First-principles data

Task: estimate the anisotropic Eliashberg theory in r2SCAN result for hexagonal InMgSc (P63/mmc).
Answer: T_c (anisotropic Eliashberg, r2SCAN, any SOC correction included) 0.0 K

Task: estimate the r2SCAN result for the trigonal Cr2O9Sc4(01-11) surface (P-3c1).
Answer: surface energy per unit area 1.7 J m-2

Task: estimate the r2SCAN result for rhombohedral BBr2KO3Zn2 (R32).
Answer: formation enthalpy -1.9 eV atom⁻¹

Task: estimate the phonons alone in r2SCAN, at 300 K result for Y8ZrN6 (R-3).
Answer: electronic mean free path ℓ at room temperature calculated with r²SCAN 6.6 nm

Q: What does Meep, on r2SCAN+U with the gap of HSE06 give for Gd2Mo3O12 (C2/c)?
A: The polarization extinction ratio (PER) of the wire grid at 193 nm is 45.1 dB and the pass-axis transmittance of the wire grid at 193 nm is 28 %.

Q: What does phonons at Γ and the response to a field (r2SCAN+rVV10) give for hexagonal OSeSrZn (P63mc) (temperature: 600, carriers: holes, doping: 19)?
A: The static dielectric constant ε_s (AMSET input) is 10.1 and the effective polar phonon frequency in energy units is 36 meV.

Task: estimate the Meep, on r2SCAN result for orthorhombic AsPr3Se2 (Immm).
Answer: image contrast of the mask's dense lines 96.1 % and mask-induced best-focus difference between two pitches 5.8 nm

Q: What does r2SCAN give for cubic TiV3 (Fm-3m)?
A: The √⟨v_F²⟩ is 3.20 10⁵ m/s, the plasma frequency along the a axis is 4.69 eV, the ω_p (E ∥ b) is 4.69 eV and the plasma energy along the c direction is 4.69 eV.